formula  space group  system  method  remark  energy of formation [eV]
SrSnS3  Pnma  neutral Sn-on-S antisite (next to 1 Sn), 40-atom cell, from the pure elements  r2SCAN+D3(BJ)-ATM  doubtful: it includes the strain energy of another functional's geometry  3.9
CuAgO  Cmme  neutral Cu on the Ag site (Cu_Ag), vs. pure elements, 24 atoms/cell  PET-OMat-S (machine-learned potential)  -  -0.3
Ge3Si  P3m1  neutral vacant Ge site (Va_Ge) (site 5 of 9), supercell of 36 atoms, under germanium-rich conditions  DFT-PBEsol  doubtful: it includes the strain energy of another functional's geometry  2.5
Bi2TiWO8  C2  neutral Bi vacancy (site 1 of 2), 24-atom cell, from the pure elements  DFT-PBE  -  6.5
BiSb3Te6  Cm  neutral Sb vacancy (site 2 of 3), 30-atom cell, from the pure elements  SevenNet-l3i5 (machine-learned potential)  -  1.1
hexagonal close-packed palladium  -  neutral B interstitial defect (B_i), vs. pure elements, 36 atoms/cell  PET-MAD-S 1.6 (machine-learned potential)  -  -1.2
CsSbP2O8  P-3  neutral vacant O site (Va_O) (4-fold site), vs. pure elements, 36 atoms/cell  DFT-r2SCAN  -  4.1
RuB2-type osmium diboride  -  neutral vacant Os site (Va_Os), supercell of 24 atoms, under boron-rich conditions  DFT-PBE  -  2.5
Ge5SiN8  Pm  neutral N vacancy (site 2 of 8), 28-atom cell, from the pure elements  PET-OMat-S (machine-learned potential)  -  2.9
PtTiSi  Pnma  neutral vacant Ti site (Va_Ti), vs. pure elements, 24 atoms/cell  DFT-PBEsol  -  3.3
cubic SrHfO3  Pm-3m  neutral O interstitial, 40-atom cell, from the pure elements  SevenNet-0 (machine-learned potential)  -  1.8
Al4GaYN6  Cm  neutral vacant N site (Va_N) (site 1 of 6), vs. pure elements, 36 atoms/cell  PET-OMat-S (machine-learned potential)  -  2.4